DFT results

| crystal | symmetry | system | theory | remark | result |
|---|---|---|---|---|---|
| Mo | Im-3m | cleavage through a sheet of Al on Mo sites in the (100) plane, 2.52 Al per nm² or 1 per 4 primitive cells of the plane, neutral cell, cut between atomic planes 1.58 Å apart | DFT (r2SCAN) | this method missed its lab check; r2SCAN probably overstates the clean faces' magnetism | change in relaxed work of separation per Al atom (bulk-to-surface segregation energy, negative if embrittling) -1.23 eV; relative shift of the relaxed separation work from the pure-crystal value -7.3 % |
| O vacancy with added H near the amorphous HfO2/amorphous SiO2 interface | - | 2.7 Å into the a-HfO2 from interface 1 | hybrid DFT (HSE06) | one site in one model; not checked against measurements | energy required to remove the H atom to a free neutral atom at fixed defect charge +1 3.54 eV; energy required to remove the H atom to a free neutral atom at fixed defect charge 0 2.82 eV |
| HCOOH adsorbed on aminated monoclinic HfO2(001), with 3.8 bridging NH2 and 3.8 bridging OH per nm² | - | coverage 0.95 per nm², reacted: split into CHO2 (on Hf) and H (on N), 1 O-H bond opened | ωB97M-V//r²SCAN+rVV10 | not checked against measurements; the surface is metastable, as it has a lower form; other products may be lower | reactive adsorption energy from the gas (negative if exothermic) -1.85 eV |
| *Co(CH2CHCH2)(CO)3 decomposition to *Co(CH2CHCH2)(CO)2 + *CO over the Si-terminated (111) facet of CoSi2 already covered by 8.1 Cl adatoms per nm² | - | slab area 1.49 × 10⁻¹⁴ cm² per cell | rev-vdW-DF2 | this method missed its lab check on clean surfaces' barriers; the layer rearranges into a higher form than its reference, and a lower one may exist; the barrier may be far too high, as the top wasn't joined to the reactant; any barrier to entering the layer is left out; no saddle, as the path falls straight to the products | barrier along the proposed path, relative to the gas-phase reactant 0.11 eV |
| (0001)-oriented wurtzite Zn0.67Mg0.33O between shorted (111)-oriented rhodium electrodes | - | MFM stack with abrupt interfaces, single-domain FE of 8 cation layers, lower-fraction cation in ordered zigzag chains, FCC rhodium strained to the FE lattice | PBEsol with a finer k-mesh on r²SCAN+rVV10 geometries | the same calculation in HSE06 missed its lab check; a band edge is near the Fermi level in r2SCAN+rVV10, so carriers may spill into the film | electron SBH at the interface on the tail side of the polarization vector -0.04 eV; n-type Schottky barrier with polarisation pointing towards the interface 0.52 eV; p-type Schottky barrier with polarisation pointing away from the interface 1.65 eV; hole Schottky barrier height with polarization pointing toward the interface 1.10 eV |
| the aqueous cleavage of the Si-Ge bond of SiH(OH)2-GeH3 (a cluster model of SiGe) by F⁻ with NH4⁺ | - | 3 further explicit waters, etchant at 1 mol/L, its parts already together, associative path | ωB97M-V/C-PCM//B3LYP-D4 | this method missed its lab check; the change with temperature is unreliable; ωB97M-V's barriers for Ge and SiGe are far above those from measured etch rates | log10 of the reaction rate per bond in 1/s from the Eyring equation at 80 °C with the preassociated etchant complex at 1 M 6.6 |
| amorphous form of Ga2O3 | - | O vacancy holding one H (charge 0; as H on metal; the missing O was bonded to 3 Ga; nearest metals Ga at 1.8 Å, Ga at 2.3 Å, Ga at 2.8 Å, Ga at 3.1 Å and Ga at 3.6 Å) | LAK on r²SCAN geometries | not checked against measurements; a learned potential made the glass; this form is never the stable one in HSE06 | rms width of the whole ESR spectrum from In, Ga and H hyperfine coupling 156.3 mT; square root of the second central moment of the full EPR spectrum due to In, Ga and H hyperfine interactions without the nucleus contributing most 10.1 mT; spin PR (fraction of the ~180-atom supercell) 0.022 |
| wurtzite AlN | P63mc | Li on Al's site next to interstitial H, charge +1, Cs symmetry, local vibrational mode: the only one, mainly a stretch of N-H | DFT (r2SCAN) | the ground state's spin is unsure | fraction of the mode's kinetic energy localized on the defect's H atom 0.94; modal KE fraction (N neighbour, 1.02 Å from defect H) 0.06; angle between the c axis and the displacement of the defect H atom 6 deg |
| one Cl atom replacing one O atom in amorphous Ga-Zn oxide (Ga:Zn atomic ratio 5:1) | - | EF at the CBM, chemical potentials referenced to ½Cl2 and ½O2 | hybrid DFT (HSE06) | a learned potential made the glass; not checked against measurements | standard deviation of the site-dependent formation energy for the charge state q = +1 0.58 eV; standard deviation of the site-dependent formation energy for the charge state q = -1 0.80 eV |
| 4H-SiC | - | Be_Si–N_C complex, 4H polytype, charge 0, spin 1/2, on the hexagonal site of C and the hexagonal site of Si, about Cs symmetry, nucleus: C with 4 Si at 1.89 to 1.91 Å, 2.98 Å from the atom with the most spin, mean of 2 alike | hybrid DFT (HSE06) | - | A_iso(¹³C) 11.2 MHz; dipolar ¹³C hyperfine coupling constant T (A∥ = a_iso + 2T) 6.30 MHz; local spin population from Voronoi analysis 0.056 electrons; l = 0 projected spin population in the atom's PAW sphere 0.003 electrons; p contribution to the site's PAW-sphere spin magnetisation 0.034 electrons |
| solid C12H37B2N5Si2 (SMILES CN(C)B(N[Si](C)(C)C)N(B(N(C)C)N(C)C)[Si](C)(C)C) | - | molecular solid crystallizing in P21/c, primitive cell containing 4 formula units | rev-vdW-DF2 | - | d_avg(B–N) 1.453 Å; d_avg(Si–N) 1.757 Å; d_avg(Si–C) 1.885 Å; closest intermolecular H···H contact 2.23 Å; shortest C···H contact between neighbouring molecules 2.84 Å; shortest N···H contact between neighbouring molecules 2.75 Å |
| amorphous ternary oxide containing indium and gallium in a mole ratio of 1 to 5 | - | Ga atom (bonded to 4 O; 3.91 Å from the defect) at interstitial H (charge -1; as a hydroxyl; nearest metals Ga at 2.4 Å, Ga at 2.5 Å, Ga at 2.5 Å, Ga at 2.7 Å and Ga at 2.8 Å) | HSE06 on r²SCAN geometries | such values missed their lab check; a learned potential made the glass; metals trap two of the electrons, and in HSE06 such forms are almost never as stable as charge +1 | C_Q (e²qQ/h) of ⁷¹Ga 28.1 MHz |